| crystal | symmetry | method | result |
|---|---|---|---|
| LiCePu2S4 | P2/m | r2SCAN | electrons per atom (filled shells, S 3p) 4.5; band centre from the Fermi level (filled shells, S 3p) -4.24 eV |
| Zr3Al4C6 | R-3m | r2SCAN | states at the Fermi level 0.15 per eV per atom |
| Ca4Mg4O(PO4)4F3 | C2 | r2SCAN | mean Bader basin volume (Ca) 11.9 Å³; mean Bader basin volume (Mg) 4.5 Å³; mean Bader basin volume (P) 2.8 Å³; mean Bader basin volume (O) 14.8 Å³; mean Bader basin volume (F) 12.7 Å³ |
| Ba2SrCa6 | C2/m | r2SCAN | states at the Fermi level 0.79 per eV per atom |